Co3ZrO5 (cobalt zirconium oxide) (P2_1/c, No. 14)
functional: r²SCAN+U
ΔEf: -2.06 eV/atom

Mn2Co (I4/mmm)
functional: DFT (r2SCAN)
largest site-resolved magnetic moment: 3.40 Bohr magnetons
μ0M: 0.00 T
magnitude of the spin polarization at the Fermi level: 0.00 %
E(lowest non-FM order) − E(FM): -183 meV per magnetic atom

Co1 Pb4 Pd5 S2 Se2 (P-1, No. 2)
functional: DFT (r2SCAN)
D_calc: 9.29 g/cc
E_coh per atom: 3.82 eV/atom
DOS at EF: 0.196 per eV per atom

Cu3SnO5 (copper tin oxide) (P6_3/mmc, No. 194)
functional: r²SCAN+rVV10
D_calc: 6.27 g/cc
decomposition energy (negative if stable): 302 meV per atom
E_coh per atom: 4.23 eV/atom
DOS at EF: 0.31 per eV per atom

Ag2ScCl7 (silver scandium chloride) (P4/mmm, No. 123)
functional: r²SCAN+rVV10
magnetic moment per atom: 0.00 μB/atom

Ba2SrFeN3 (P4/nmm)
functional: DFT (r2SCAN)
atomic volume: 21.1 Å^3/atom

CrB-type HfAl (Cmcm, No. 63)
functional: DFT (r2SCAN)
D_calc: 9.09 g/cc
E_coh per atom: 5.43 eV/atom
DOS at EF: 0.512 per eV per atom
lab value: density = 8.97 g/cm³ (Bf type, powder, directly measured density)

AuTaO4 (gold tantalum oxide) (P4_2/mcm, No. 132)
functional: DFT (r2SCAN)
D_calc: 8.91 g/cc
decomposition energy (negative if stable): 257 meV per atom
E_coh per atom: 5.40 eV/atom

ZnSnWSe5 (P3m1)
functional: r²SCAN+rVV10
atomic volume: 23.3 Å^3/atom

ZrO2 (Pca21)
functional: DFT (r2SCAN)
shear modulus: 107 GPa
Young's modulus: 273 GPa
lab value: ZrO2 (monoclinic, P21/c): shear modulus = 96.3 GPa (polycrystal, 298 K); ZrO2 (phase not stated): Young's modulus = 200 GPa

Nb3Fe2CoC (niobium iron cobalt carbide) (Fd-3m, No. 227)
functional: DFT (r2SCAN)
D_calc: 8.06 g/cc
decomposition energy (negative if stable): 55 meV per atom
E_coh per atom: 6.12 eV/atom
DOS at EF: 0.63 per eV per atom

MgAl3O (magnesium aluminum oxide) (P4/nmm, No. 129)
functional: DFT (r2SCAN)
D_calc: 2.88 g/cc
decomposition energy (negative if stable): 104 meV per atom
E_coh per atom: 4.15 eV/atom
DOS at EF: 0.24 per eV per atom